formula, space group, theory, remark, ΔE_f [eV per atom]
Cu4Zn2SiGeS4Te4, Amm2, TPSS, doubtful: it includes the strain energy of another functional's geometry, -0.2
UNCl, P4/nmm, MS1, doubtful: it includes the strain energy of another functional's geometry, -1.5
Ba₂ZnAl₂, Immm, HSE06, doubtful: it includes the strain energy of another functional's geometry, -0.2
Ti₂CoIr₃, Pmn2₁, LDA, doubtful: it includes the strain energy of another functional's geometry, -0.7
Re₆Fe₆AlGa₃, Fmm2, optPBE-vdW, doubtful: it includes the strain energy of another functional's geometry, 0.1
ZrNiBi, Cmcm, r2SCAN+D3(BJ), -, -0.4
ZrSc₃Co₈Al₄, Pm3̄m, PBEsol, -, -0.5
MnFe₄Co₂, Fmm2, optB88-vdW, doubtful: it includes the strain energy of another functional's geometry, 0.0
ZnGa₂Se₂S₂, Pm, PET-MAD-S 1.6 (machine-learned potential), doubtful: it includes the strain energy of another functional's geometry, -0.7
BaPb₇Si₄O₁₆, Pm, MACE-MPA-0 (machine-learned potential), -, -2.2
TaW3Al12, Immm, PBEsol, -, -0.2
IrPt₂, P3̄m1, LDA, doubtful: it includes the strain energy of another functional's geometry, 0.1
B2 ThSe, -, r2SCAN, -, -1.6
TlGaO₂, Ima2, PBEsol, -, -1.4
ZrTa5Nb4, P4/mmm, r2SCAN+SOC, doubtful: it includes the strain energy of another functional's geometry, 0.0
Sn₄HfZr₃S₁₂, Pm, r2SCAN, -, -1.3
Nb₂WSi₆, C222, r2SCAN, -, -0.4
MgScCu2Ga2, P-3m1, LDA, doubtful: it includes the strain energy of another functional's geometry, -0.4
Ru₇Rh₅, P6̄m2, r2SCAN-L, -, 0.0
V2Pt3, I4/mmm, TM, doubtful: it includes the strain energy of another functional's geometry, -0.5
SrCaPdGa, Amm2, r2SCAN, -, -0.6
Ta₂Ga₂O₂BrCl₇, P1, SevenNet-l3i5 (machine-learned potential), doubtful: it includes the strain energy of another functional's geometry, -1.5
Hg₂MgCd₅Te₈, Pm, r2SCAN, -, -0.5
LaBiIn₂O₆, Pmn2₁, r2SCAN-L, doubtful: it includes the strain energy of another functional's geometry, -2.1